Computed values

With revPBE+D3(BJ), we obtain for the neutral P self-interstitial in Al2AsIn3P4 in Cm (30-atom supercell, referenced to the pure elements) (remark: doubtful: it includes the strain energy of another functional's geometry) an energy of formation of 3.05 eV.
Calculations on a neutral Zn vacancy (site 1 of 2) in MgZn2O3 in P63mc (48-atom cell, from the pure elements) with BLYP (remark: doubtful: it includes the strain energy of another functional's geometry) yield an energy of formation of 5.81 eV.
Calculations on a neutral B vacancy in BGaNSb in R3m (28-atom supercell, referenced to the pure elements) with SevenNet-l3i5 (machine-learned potential) (remark: doubtful: it includes the strain energy of another functional's geometry) yield an energy of formation of 0.36 eV.
Calculations on a neutral C vacancy (next to 1 Ga and 3 Nb) in C2GaNb in P63mc (32-atom supercell, referenced to the pure elements) with DFT (PBE) yield an energy of formation of 1.37 eV.
With DFT-LDA, we obtain for a neutral Sn vacancy in NaCl-type tin antimonide (32-atom host supercell, Sb-rich regime) (remark: doubtful: it includes the strain energy of another functional's geometry) an energy of formation of 1.45 eV.
With r2SCAN+rVV10, we obtain for the neutral Se self-interstitial in hafnium silicon selenide in Pmmn (-1% biaxial (100) strain, 24-atom supercell, elemental reference states) (remark: doubtful: it includes the strain energy of another functional's geometry) an energy of formation of 6.26 eV.
With PBE+D3(BJ), we obtain for a neutral P vacancy (site 1 of 2) in Al6NP5 in P31m (36-atom supercell, referenced to the pure elements) (remark: doubtful: it includes the strain energy of another functional's geometry) an energy of formation of 3.66 eV.
Calculations on a neutral Mo vacancy in tetragonal molybdenum dioxide (24-atom host supercell, O-rich regime) with DFT (PBE) (remark: doubtful) yield an energy of formation of -4.78 eV.